NbSbO4 in Pna21, Nb on Sb's site
functional: HSE
ε(1+/2+) − E_v: 2.54 eV
E_c − ε(1+/2+): 1.19 eV
ε(0/1+) − E_v: 2.69 eV
E_c − ε(0/1+): 1.04 eV

wurtzite beryllium selenide, Ga dopant on a Be site (Ga_Be)
functional: r2SCAN with HSE06 band edges
ε(0/1+) − E_v: 2.92 eV
E_c − ε(0/1+): 1.21 eV
ε(1−/0) − E_v: 2.99 eV
E_c − ε(1−/0): 1.13 eV